{"compound": "CH2C(C)C(CH3)CO + O → CHC(C)C(CH3)CO + OH reaction with all species adsorbed on Ru(10-15)", "method": "harmonic transition-state theory on RPBE//rev-vdW-DF2", "remark": "the barrier may be far too high, as the path may not begin at the reactant's lowest pose", "common logarithm of the rate constant of the forward reaction in s⁻¹ per site, at 200 °C and unit coverages": -7.9, "common logarithm of the rate constant of the forward reaction in s⁻¹ per site, at 300 °C and unit coverages": -4.3, "common logarithm of the rate constant of the forward reaction in s⁻¹ per site, at 400 °C and unit coverages": -1.7, "lg(k_rev/s⁻¹) at 300 °C, site-normalised, unit coverages": -3.6}
{"compound": "the reaction Co(tmeda)Cl2* → Co(tmeda)Cl* + Cl* on Si-terminated CoSi2(111) precovered with 8.1 H per nm²", "system": "1.49 nm² cell, tmeda: tetramethylethylenediamine", "method": "harmonic transition-state theory on rev-vdW-DF2", "remark": "this method missed its lab check on clean surfaces' barriers; an adsorbed state may be short-lived; it may split as it lands; the layer has a lower arrangement that the search missed; the barrier may be far too high, as the path may not begin at the reactant's lowest pose; the barrier may be far too high, as the top wasn't joined to the reactant; no saddle, as the path falls straight to the products; may be too fast, as any rise to the separated fragments isn't counted", "log10 of the rate constant of the forward reaction in s⁻¹ at 200 °C": 8.8, "log10 of the rate constant of the forward reaction in s⁻¹ at 300 °C": 9.3, "log10 of the rate constant of the forward reaction in s⁻¹ at 400 °C": 9.7}